Calculated properties

When Cu substituting for Ru (next to 1 Hf and 7 Sc) in Sc2HfRu3 (space group P-3m1) (1 in 18) is calculated with r²SCAN, the lattice constant a is 4.535 Å, the lattice constant c is 11.09 Å, the mean distance from the doped site to its 8 nearest neighbours is 2.808 Å and the change in volume per atom is 0.158 %.

When substitutional silicon on the arsenic site (Si_{As}) (5-fold site) in HfZrTiPdNi3As4 (space group P1) (substituted fraction x = 1/12) is calculated with r²SCAN, the lattice constant a is 3.780 Å, the lattice constant b is 6.376 Å, the lattice constant c is 7.296 Å, the mean distance from the doped site to its 5 nearest neighbours is 2.387 Å and the change in volume per atom is -0.254 %.

When TaSn2S4Se2 (space group P1) is calculated with r²SCAN+D3(BJ), the lattice constant a is 3.599 Å, the lattice constant b is 5.994 Å and the lattice constant c is 9.979 Å.

We ran r²SCAN on substitutional antimony on the silicon site (Sb_{Si}) in PtGaSi (space group F-43m) (substituted fraction x = 1/8) and found that its lattice constant a is 5.899 Å, its mean distance from the doped site to its 4 nearest neighbours is 2.652 Å and its change in volume per atom is 2.790 %.

When substitutional gold on the zinc site (Au_{Zn}) in chalcopyrite zinc tin arsenide (substituted fraction x = 1/8) is calculated with r²SCAN, the lattice constant a is 5.857 Å, the lattice constant c is 11.86 Å, the mean distance from the doped site to its 4 nearest neighbours is 2.517 Å and the change in volume per atom is 0.536 %.

When Li substituting for Pd in Nb2Pd4InGa (space group Pmmm) (1 in 16) is calculated with r²SCAN, the lattice constant a is 2.909 Å, the lattice constant b is 5.832 Å, the lattice constant c is 7.553 Å, the mean distance from the doped site to its 12 nearest neighbours is 2.834 Å and the change in volume per atom is -0.125 %.

We ran r²SCAN on Ni3CuAl4 (space group Pmmm) and found that its lattice constant a is 2.888 Å, its lattice constant b is 4.077 Å and its lattice constant c is 8.154 Å.

When In substituting for Ge in Ca5GaGe2 (space group I4/mcm) (1 in 8) is calculated with r²SCAN, the lattice constant a is 7.816 Å, the lattice constant c is 14.96 Å, the mean distance from the doped site to its nearest neighbour is 2.646 Å and the change in volume per atom is 1.587 %.

We ran r²SCAN on CoAl6 (space group P-1) and found that its lattice constant a is 2.715 Å, its lattice constant b is 5.343 Å, its lattice constant c is 7.694 Å, its density is 3.492 g/cm³, its mean distance to the nearest neighbour is 2.517 Å and its mean distance from Co to its 10 nearest neighbours is 2.495 Å.

When Mg substituting for Al (11-fold site) in Cu2Al3 (space group P-3m1) (1 in 18) is calculated with r²SCAN, the lattice constant a is 4.119 Å, the lattice constant c is 5.000 Å, the mean distance from the doped site to its 11 nearest neighbours is 2.761 Å and the change in volume per atom is 0.984 %.

When Sc2FeSiSn (space group C2/m) is calculated with GGA-PBEsol, the lattice constant a is 10.12 Å, the lattice constant b is 4.020 Å and the lattice constant c is 9.931 Å.

We ran r²SCAN on substitutional mercury on the gallium site (Hg_{Ga}) (next to 1 Se and 3 Te) in Ga2SeTe2 (space group Cm) (substituted fraction x = 1/12) and found that its lattice constant a is 13.79 Å, its lattice constant b is 4.006 Å, its lattice constant c is 5.993 Å, its mean distance from the doped site to its 4 nearest neighbours is 2.765 Å and its change in volume per atom is 0.707 %.